a-SiO₂ (4.1 OH/nm²), Si atom (in C7H18NSi, which has no bond to the surface; bonded to N and 3 C) of reacted trimethyl(pyrrolidino)silane (turned into C7H18NSi (with H from the slab, with no bond to the surface)), surface concentration Γ = 0.69 nm⁻²; r2SCAN on r2SCAN+rVV10 geometries (remark: one small patch, and a learned potential made the glass; the surface is metastable, as it has a lower form; other products may be lower); Bader atomic charge q(Si) in the electronic ground state 2.85 e; atoms-in-molecules (AIM) charge on Si with the core vacancy present and its charge counted 2.01 e; Bader electrons gained by the adsorbate upon core-hole creation (overestimates the charge transfer) 0.05
bare β-Si3N4(0001), Si atom (bonded to 3 C and N) of intact adsorbed SiMe3(NMe2), coverage 0.67 per nm²; r2SCAN on r2SCAN+rVV10 geometries (remark: the surface is metastable, as it has a lower form; at best metastable, as a reacted form is lower); Bader atomic charge q(Si) in the electronic ground state 2.80 e; atoms-in-molecules (AIM) charge on Si with the core vacancy present and its charge counted 1.89 e; Bader electrons gained by the adsorbate upon core-hole creation (overestimates the charge transfer) 0.13
amorphous SiO₂ capacitor with TaN(001) electrodes and 4.0 excess O atoms per nm², Si atom (bonded to 4 O at 1.61 to 1.65 Å; 5.5 Å into the amorphous SiO2 from the electrode's outer plane) in a stack; DFT-r2SCAN (remark: one small model of the interface); net atomic charge of Si from Bader analysis of the ground state 3.36 e; electron gain on the core-hole atom in bands within about 1 eV of the Fermi level 0.01
adsorbate-free (111) surface of CoSi₂ with Si/Co/Si as its top three atomic layers, surface Si atom (bonded to 3 Co, and to N of the adsorbate; 0.2 Å above the adsorbate-free surface's top heavy atom) beside intact adsorbed NH, surface concentration Γ = 0.91 nm⁻²; r2SCAN on r2SCAN+rVV10 geometries (remark: a bond of the surface opens); Bader atomic charge q(Si) in the electronic ground state 0.75 e; atoms-in-molecules (AIM) charge on Si with the core vacancy present and its charge counted 0.10 e
gaseous (diethylamino)silane (SiH3(NEt2)), Si atom (bonded to 3 H and N), isolated, in vacuum; r2SCAN on r2SCAN+rVV10 geometries; Bader atomic charge q(Si) in the electronic ground state 2.73 e; atoms-in-molecules (AIM) charge on Si with the core vacancy present and its charge counted 2.11 e
pristine Ru(0001), Si atom (bonded to F and 3 C) of intact adsorbed SiMe3F, surface concentration Γ = 0.99 nm⁻²; r2SCAN on r2SCAN+rVV10 geometries (remark: at best metastable, as a reacted form is lower; the hole is probably overscreened in this small cell); atoms-in-molecules (AIM) charge on Si with the core vacancy present and its charge counted 2.18 e; Bader electrons gained by the adsorbate upon core-hole creation (overestimates the charge transfer) 0.33
HfSiO4 in I41/amd, Ti on Hf's site, charge 0, atom: Si with 4 O at 1.63 to 1.64 Å, 3.6 Å from the defect; DFT-r2SCAN; ground-state q_Bader(Si) 3.18 e; shift in the QTAIM atomic charge of Si from its value in the defect-free crystal -0.01 e
bare cubic TaN(100), distorted, Si atom (in C3H9Si; bonded to 3 C, and to Ta of the surface) of reacted SiMe3(NHSiMe3) (split into C3H10NSi (on Ta) and C3H9Si (on Ta)), coverage 0.65 per nm²; r2SCAN on r2SCAN+rVV10 geometries (remark: the thin slab distorts; the surface is metastable, as it has a lower form; other products may be lower); Bader atomic charge q(Si) in the electronic ground state 1.80 e; atoms-in-molecules (AIM) charge on Si with the core vacancy present and its charge counted 1.13 e; Bader electrons gained by the adsorbate upon core-hole creation (overestimates the charge transfer) 0.66
Si(100)-(2×1), with one OH and one H on each dimer, and every OH on the same side of the row, surface Si atom (bonded to H and 2 Si, and to C of the adsorbate; 1.4 Å below the adsorbate-free surface's top heavy atom) beside reacted CF3COOH (inserted into a surface Si-Si bond), coverage 0.85 per nm²; r2SCAN on r2SCAN+rVV10 geometries (remark: other products may be lower); Bader atomic charge q(Si) in the electronic ground state 1.17 e; atoms-in-molecules (AIM) charge on Si with the core vacancy present and its charge counted -0.02 e
pristine Cu(111), Si atom (bonded to 3 C and Cl) of intact adsorbed SiMe3Cl, surface concentration Γ = 1.14 nm⁻²; r2SCAN on r2SCAN+rVV10 geometries; Bader atomic charge q(Si) in the electronic ground state 2.80 e
sinoite (disilicon dinitride oxide), V_O–V_O, q = -2; DFT-r2SCAN (remark: the vacancy's electrons may be shared out unevenly); Bader effective charge of an individual Si atom at a distance of 1.6 Å from the defect center 1.91 e; Bader effective charge of an individual Si atom at a distance of 1.7 Å from the defect center 1.98 e; Bader effective charge of an individual Si atom at a distance of 1.9 Å from the defect center 2.04 e; Bader effective charge of an individual N atom at a distance of 2.0 Å from the defect center -2.32 e; Bader effective charge of an individual Si atom at a distance of 2.0 Å from the defect center 2.03 e; Bader effective charge of an individual N atom at a distance of 2.1 Å from the defect center -2.35 e
4H-silicon carbide in P6₃mc, P_C–F_C, 4H phase, q = +2, C lattice site with 4 C–Si distances of 1.89 Å; DFT-r2SCAN; Bader effective charge of an individual Si atom at a distance of 1.9 Å from the defect center 1.86 e; Bader effective charge of an individual Si atom at a distance of 2.4 Å from the defect center 2.79 e; average Bader charge of 2 Si atoms 2.5 Å from the defect center (lower-valued of 2 types at that distance) 2.68 e; Bader charge on a single Si atom at 2.5 Å from the defect centre, the higher of 2 distinct values there 2.81 e; 2-atom average of the C net atomic charge (Bader) at 2.5 Å from the defect center -2.75 e; Bader effective charge of an individual Si atom at a distance of 2.9 Å from the defect center 2.75 e
pristine W(110), Si atom (bonded to O and 3 C) of intact adsorbed SiMe3(OMe), surface concentration Γ = 0.88 nm⁻²; r2SCAN on r2SCAN+rVV10 geometries; Bader atomic charge q(Si) in the electronic ground state 2.88 e
pristine NiSi(010) in the Pnma setting with b as the smallest lattice parameter, surface Si atom (bonded to H, 4 Ni and Si; 0.2 Å above the adsorbate-free surface's top heavy atom) beside reacted HCl (split into Cl (on Si) and H (on Si)), surface concentration Γ = 0.89 nm⁻²; r2SCAN on r2SCAN+rVV10 geometries (remark: the thin slab distorts; the surface is metastable, as it has a lower form; other products may be lower); Bader atomic charge q(Si) in the electronic ground state 0.86 e; atoms-in-molecules (AIM) charge on Si with the core vacancy present and its charge counted -0.06 e
gaseous neopentasilane (Si5H12), Si atom (bonded to 4 Si), isolated molecule; r2SCAN on r2SCAN+rVV10 geometries; Bader atomic charge q(Si) in the electronic ground state 0.09 e; atoms-in-molecules (AIM) charge on Si with the core vacancy present and its charge counted -1.70 e
additional silicon atom in the amorphous Ru₇₀Ta₃₀ matrix, relaxed from the largest voids, site-averaged; DFT-r2SCAN (remark: a learned potential made the glass); QB(Si) at the TS of the lowest-Ea hop 0.36 e; volume assigned to silicon by Bader partitioning at the transition state of the lowest-activation-energy hop 11.5 Å³; local moment on the Si atom at the top of the lowest migration barrier 0.0 μ_B; distance between Si and the closest neighboring atom at the saddle point of the lowest-barrier jump 2.33 Å